First-principles data

Co(CH2CHCH2)(CO)3* → Co(CH2CHCH2)(CO)2* + CO* on Co/Si-terminated CoSi(100); RPBE//rev-vdW-DF2 (remark: this method puts whole depositions too far uphill); reaction energy with each species adsorbed separately -2.08 eV
α-cristobalite SiO2(101) with 4.9 single silanols per nm², surface O atom (bonded to Si, and to Hf of the adsorbate; 0.4 Å below the adsorbate-free surface's top heavy atom) beside the adsorbed product of the step O-Hf(NEtMe)3* + glycol → O-Hf(NEtMe)2(OCH2CH2OH)* + HNEtMe (earlier: Hf(NEtMe)4 binds at O-H and loses NEtMe as HNEtMe), coverage 0.61 per nm²; PBEsol ΔSCF on r²SCAN+rVV10 geometries (remark: its lab check passed, but had no case like this; the product may have lower forms); E_B(O 1s) (adsorbate-free surface E_vac = 0, calibrated to one experimental line) 536.40 eV; O 1s core-level shift with respect to the substrate line -1.54 eV
amorphous fluorinated silicon oxide (SiOF) with 7 at.% fluorine (simulation cell Si36F8O68), reaction Si-O + HF → Si-F + H-O of one molecule with one Si-O bond, one bond chosen as representative, 1.63 Å long, coordination 4 O at the attacked Si and 2 Si at the leaving O, angle at that O 130°; transition-state theory on r²SCAN+rVV10 (remark: not checked against measurements; the glass is a bond-switching model; no tunnelling or back reaction); lg A at 25 °C (prefactor A in s⁻¹, incl. ZPVE contribution) 13.9; decadic logarithm of the rate coefficient in s⁻¹ for a molecule in the site neighbouring the bond at 400 °C 6.2; decadic logarithm of the rate in s⁻¹, normalised per bond, with the dissolved molecules in equilibrium with 1 bar of gas at 400 °C -1.9; lg A at 400 °C (prefactor A in s⁻¹, incl. ZPVE contribution) 13.2; decadic logarithm of the rate coefficient in s⁻¹ for a molecule in the site neighbouring the bond at 900 °C 9.0; decadic logarithm of the rate in s⁻¹, normalised per bond, with the dissolved molecules in equilibrium with 1 bar of gas at 900 °C 1.2
the reaction TaHCl4* → TaCl4* + H* on Al-terminated Al3Ta(110); rev-vdW-DF2 (remark: this method missed its lab check); intrinsic activation energy of the surface step, from the adsorbed reactant 0.32 eV
amorphous InGaZnO4 with a low mass density of 4.75 g cm⁻³, O atom (bonded to 2 In and 1 Ga; 3.81 Å from the defect) at an O vacancy holding one H (charge +1; as H on metal; the missing O was bonded to 1 Ga and 2 Zn; nearest metals Ga at 1.8 Å, Zn at 2.1 Å, Zn at 2.8 Å, In at 3.1 Å and Ga at 3.7 Å); r2SCAN meta-GGA (remark: not checked against measurements; a learned potential made the glass; without the cell's charged background, about 0.2 eV higher per unit of positive charge; with the core hole its sign may differ); O 1s binding energy shift in the initial-state approximation, relative to the O mean in the pristine film 0.34 eV; O 1s binding energy shift without final-state effects, relative to the same atom in the absence of the defect 0.08 eV
regular Hf atom (as a self-trapping site) near the interface of amorphous HfO2 on amorphous SiO2, layer: amorphous HfO2, distance from interface 1: 1.7 Å, bonded atoms: 6 O; r2SCAN meta-GGA (remark: one site in one model; the same calculation in HSE06 missed its lab check); U_eff (q = -1) 0.42 eV
ZB GaAs, P at the Ga position, q = +1, S = 1/2, no scattering by free electrons or holes; HSE06 (partly with r²SCAN force constants) + T-matrix and Boltzmann transport (remark: the same calculation in r2SCAN missed its lab check on dopants that give free carriers; the defect's scattering is probably a little low; leaves out scattering by the defect's spin or reorientation; from a small supercell, whose images affect the defect strongly); threshold defect concentration (10% decrease in lattice thermal conductivity κ_lat, 300 K) 2.1e+18 cm^-3; threshold defect concentration (50% decrease in lattice thermal conductivity κ_lat, 300 K) 4.7e+19 cm^-3
Cu (Fm-3m), freestanding 1.79 nm (100) film, 10 monolayers, 300 K, transport along [011]; PBEsol on rescaled r²SCAN geometries (remark: not checked against measurements); G_ball/W 27.0 G₀/nm; area-specific ballistic conductance G_bal/A 1.18 ×10¹⁵ S/m²; Sharvin conductance per unit area relative to the bulk value 0.994; electrical conductivity normalized to the bulk value for the same constant relaxation time 0.939
ZrF4(100) in the β phase, reaction Zr* + 4 F* + 3 HBr(g) → Zr vacancy + ZrFBr3(g) + 3 HF(g) at a top Zr atom (originally bonded to 6 F), 1.54 nm² supercell; ωB97M-V//r²SCAN+rVV10 (remark: r2SCAN+rVV10 missed its lab check on which materials etch); energy of the overall reaction per atom removed 4.13 eV
Ge(GeH3)(OH)2–H + HF reaction in water (Ge–H cleavage, germanium cluster model), 3 added explicit waters, c(etchant) = 1 mol/L, along the associative path; r²SCAN-D4/SMD//B3LYP-D4 (remark: this method missed its lab check); G(reactant complex) − G(separated reactants) at 25 °C 13.9 kJ mol⁻¹; G_rel of the intermediate (adduct, 25 °C, separated reactants as reference) 50.6 kJ mol⁻¹; Gibbs free energy ΔG at 25 °C of the second transition state, in which the Ge–H bond breaks and hydrogen is transferred, referenced to infinitely separated reactants 93.1 kJ mol⁻¹; Gibbs energy ΔG of the post-reactive complex relative to the reactants at infinite separation (25 °C) -20.0 kJ mol⁻¹
the C54 TiSi2(001) / 6.8 Cl atoms per nm² / C54 TiSi2(001) junction, listed from the bottom up, close-packed rows parallel, with a the shortest axis and c the longest; LAK + Landauer transport (remark: the same calculation in r2SCAN missed its lab check on sharp joins of pure metals; an idealized interface; a lower structure may exist); RA product 13.9 fΩ m²; ⟨R⟩, average electron reflection probability 88.3 %; G/A (Landauer) 0.06345 ×10¹⁵ S/m²
amorphous HfO2 with 6.7 OH per nm², reaction [C4H9N]H* + HfCp(NMe2)3 → [C4H9N]Hf(C5H5)(NMe2)2* + HNMe2 (HfCp(NMe2)3 = (cyclopentadienyl)tris(dimethylamido)hafnium) at a full inhibitor layer of butylamine (bound by BuNH2 + OH* → C4H10N* + H2O; 4.2 per nm²), 1.19 nm² cell; ωB97M-V//r²SCAN+rVV10 (remark: not checked against measurements; one patch of a glass that a learned potential made); reaction energy from the separated reactants to the adsorbed products 0.97 eV; overall energy change of reaction from isolated reactants to isolated products 0.70 eV
wurtzite AlN with La on 8.33% of the cation sites, (0001) film at +1% biaxial strain, one quasi-random Al44La4N48 cell, lowest unconstrained path found for polarization reversal in 48 formula units; r²SCAN+rVV10 (remark: not checked against measurements); switching barrier E_b 58.0 meV per formula unit
wurtzite GaN co-doped with Zn (4.17% of cation sites) and Ge (4.17% of cation sites), fully relaxed Ga44Zn2Ge2N48 supercell, one special quasi-random structure; DFT-LDA (remark: not checked against measurements); unit-cell dimension a 3.153 angstrom; lattice parameter c 5.143 angstrom
Ta-Ru compound TaRu (P4/mmm), crystal structure from r2SCAN; DFT (PBEsol) (remark: the lattice has imaginary phonons at 295 K in one or more functionals); ballistic conductance per unit area across the (001) plane 1.38 ×10¹⁵ S/m²; ballistic conductance per unit area across the (100) plane 1.14 ×10¹⁵ S/m²; ballistic conductance per unit area across the (110) plane 1.15 ×10¹⁵ S/m²; ballistic conductance per unit area across the (101) plane 1.33 ×10¹⁵ S/m²; ballistic conductance per unit area across the (111) plane 1.30 ×10¹⁵ S/m²
added hydrogen atom in amorphous Ti37Al27C36, in one cell, at the highest saddle of the easiest endless path, with nearby atoms Al 1.66, Ti 1.83, C 2.14 Å away; r2SCAN meta-GGA (remark: a learned potential made the glass); imaginary vibrational frequency of H in the fixed host (lowest of three modes) 619 cm⁻¹; frequency of the second-lowest of the three hydrogen vibrational modes with the host held fixed 878 cm-1; highest of the three H vibrational frequencies with host atoms fixed 1745 cm-1